In₂SbAs [I4̄2d, #122]; DFT (PBEsol); ρ_calc: 5.688 g/cm3; mean nearest-neighbour (NN) spacing: 2.686 Å; cell parameter a: 6.299 Å; c-axis length: 12.55 Å; mean distance d_avg of the 4 nearest atoms from the Sb site: 2.807 Å
B2 ZrPt; PW91; electronic DOS in a window of about ±0.2 eV centered on the Fermi energy: 1.026 states/eV per atom; average Fermi velocity: 5.492 10⁵ m/s
AsSbSTe₂ [R3m, #160], at 2 GPa; GW (G0W0@PBE) (remark: doubtful: the step to a band edge, which was taken from another method's bands, may not hold here); calculated E_g^dir: 0.256 eV
In₂PSb [P3m1, #156], at 3 GPa; MS2; electronic DOS in a window of about ±0.2 eV centered on the Fermi energy: 0.023 states/eV per atom
magnesium zinc oxide MgZnO₂ [P4/mmm, #123]; DFT (PBEsol) (remark: doubtful: it includes the strain energy of another functional's geometry); total energy with respect to the R3̄m-ordered phase: -5.226 meV/atom
potassium copper antimonide K₅CuSb₂ [R3̄m, #166], +2.4% biaxial strain in the (0001) plane, other dimensions held; vdW-DF-cx (remark: doubtful); directionally averaged hole effective mass (harmonic mean): 1.064 m₀
manganese iron telluride Mn₂FeTe₃ [R3̄c, #167], -3% biaxial strain in the (0001) plane; DFT (PBEsol); cell parameter a: 6.892 Å; c-axis length: 15.84 Å; ρ_calc: 8.387 g/cm3; mean nearest-neighbour (NN) spacing: 2.636 Å; minimum distance from Te to its nearest neighbors: 2.636 Å; maximum first-shell Te–neighbour separation r_max: 2.676 Å
cadmium zinc telluride CdZnTe₂ [R3m, #160]; HSE06@PBE; calculated band-gap energy: 1.34 eV
tantalum nickel silicide Ta₃NiSi₄ [Pm, #6], -4.5% biaxial strain in the (001) plane, other dimensions held; RPBE (remark: doubtful: the average over energy may be far from the value at the Fermi level itself, and can even change the other way); electronic DOS in a window of about ±0.2 eV centered on the Fermi energy: 0.405 states/eV per atom
mercury zinc oxide HgZn₂O₃ [R3, #146], +3.6% biaxial strain in the (0001) plane; DFT (PBEsol); out-of-plane strain ε_⊥ for the (0001) orientation: -3.588 %
BaHfIr6Si4 [P6/mmm]; DFT (PBE); electronic DOS in a window of about ±0.4 eV centered on the Fermi energy: 0.354 states/eV per atom
Li₄AsF [R3̄m, #166]; DFT (PBEsol); ρ_calc: 2.581 g/cm3; mean nearest-neighbour (NN) spacing: 2.160 Å; cell parameter a: 4.280 Å; c-axis length: 14.80 Å; mean distance between the Li site and its first-shell neighbors: 2.616 Å
B₅NP₂As₂ [R3m, #160]; PET-OMAD-S (machine-learned potential); C44: 105.4 GPa
PbSn [I-4m2], at 4 GPa; DFT (PBE); volume change: -7.682 %
hcp Al [P6₃/mmc, #194]; SevenNet-0 (machine-learned potential); G_H: 22.09 GPa; aggregate Young's modulus Y (VRH): 60.48 GPa; C11: 113.1 GPa; C12: 64.94 GPa; C13: 62.04 GPa; C33: 94.03 GPa; vs experiment: Al (Fm-3m): shear modulus 25 GPa; Al (fcc, Fm-3m): Young's modulus 70.6 GPa (293 K)
Y2NiAlO6 [R-3]; DFT (PBEsol); ΔH_f: -2.80 eV atom⁻¹
AlTiGeN [P6̄m2, #187], at 6 GPa; rev-vdW-DF2; cell parameter a: 3.016 Å; c-axis length: 15.05 Å; ρ_calc: 4.522 g/cm3; mean nearest-neighbour (NN) spacing: 2.340 Å; minimum distance from Ti to its nearest neighbors: 1.911 Å; maximum first-shell Ti–neighbour separation r_max: 1.911 Å
magnesium zinc oxide MgZn₃O₄ [Pmm2, #25], +1.5% biaxial strain in the (001) plane; BLYP+D3; directionally averaged hole effective mass (harmonic mean): 0.655 m₀; E_strained − E_unstrained: 1.213 meV/atom; mean in-plane stress σ_∥ (positive = tensile): 0.757 GPa
indium gallium selenide InGaSe₂ [P3m1, #156], +1.5% uniaxial strain along [11-20]; rev-vdW-DF2; cell parameter a: 3.921 Å; c-axis length: 32.69 Å; ρ_calc: 5.177 g/cm3; mean nearest-neighbour (NN) spacing: 2.574 Å; minimum distance from In to its nearest neighbors: 2.634 Å; maximum first-shell In–neighbour separation r_max: 2.799 Å
spinel ZnCr₂S₄ [Fd3̄m, #227]; DFT-LDA; largest local magnetic moment (spin contribution): 2.640 μ_B
LaAlPAs [P3m1, #156]; DFT (PBEsol); ΔH_f: -0.52 eV atom⁻¹
Pd₃P₂S₈ [P3̄m1, #164], -1.5% biaxial strain in the (0001) plane, other dimensions held; PET-OMat-S+D3(BJ) (machine-learned potential); E_strained − E_unstrained: 1.411 meV/atom; mean in-plane stress σ_∥ (positive = tensile): -0.743 GPa
Sb₄Se₃Te₃, sheet; LAK; conduction-band effective mass: 0.15 m₀
chromium platinum sulfide CrPtS₄ [P2/m, #10], +1.5% uniaxial strain along [001]; rev-vdW-DF2; cell parameter a: 4.976 Å; b lattice parameter: 3.483 Å; c-axis length: 6.083 Å; ρ_calc: 5.912 g/cm3; mean nearest-neighbour (NN) spacing: 2.374 Å; minimum distance from S to its nearest neighbors: 2.369 Å